Compound  Symmetry  System  Functional  Remark  Equilibrium activation energy of diffusion by Os vacancies, from its most stable site (Os-rich) [eV]  Equilibrium activation energy of diffusion by Al vacancies, from its most stable site (Os-rich) [eV]  Equilibrium activation energy of diffusion by Os vacancies, from its most stable site (Al-rich) [eV]  Equilibrium activation energy of diffusion by Al vacancies, from its most stable site (Al-rich) [eV]
OsAl  Pm-3m  Ca solute, chemical potentials bounded by the elemental phases or spontaneous vacancy formation, competing compounds not considered  PBEsol on r2SCAN geometries  the same calculation in r2SCAN missed its lab check; this route is in doubt  3.98  6.70  3.27  8.82